First-principles data

1. IrOF + O channel of gas-phase IrO2F dissociation: PBE0-D3(BJ)//ωB97X-D3(BJ) (remark: not checked against measurements) bond cleavage energy at 0 K 4.28 eV
2. alpha-cristobalite SiO2 (101) surface, single silanol coverage 4.9 /nm², reaction Hf-O-H* + ZnEt2 → Hf-O-ZnEt* + C2H6 (next cycle's ligand exchange; following O-H* + HfCl4 → O-HfCl3* + HCl and then O-HfCl3* + H2O → O-HfCl2(OH)* + HCl and then O-HfCl2(OH)* + H2O → O-HfCl(OH)2* + HCl and then O-HfCl(OH)2* + H2O → O-Hf(OH)3* + HCl; the grafted Hf is bonded to one O and one OH of the surface), surface supercell of 1.63 nm²: RPBE//r2SCAN+rVV10 (remark: r2SCAN+rVV10 missed its lab check on barriers) activation energy from the adsorbed state 0.49 eV, ΔETS with reactants at infinite separation as reference 1.02 eV, barrier for the back reaction of the adsorbed products 1.69 eV, overall energy barrier including desorption (largest rise from any state to a later one) 1.02 eV